{"compound": "anatase TiO2(001) hydroxylated to 4.7 terminal OH groups/nm²", "system": "surface O atom (bonded to 2 Ti; 1.4 Å below the adsorbate-free surface's top heavy atom) beside intact adsorbed butanal, coverage 0.78 per nm²", "method": "r²SCAN+rVV10", "remark": "the real surface's full reconstruction is left out; at best metastable, as a reacted form is lower; a bond of the surface opens", "shortest O-Ti bond distance [Å]": 1.71, "longest O–Ti bond [Å]": 1.96}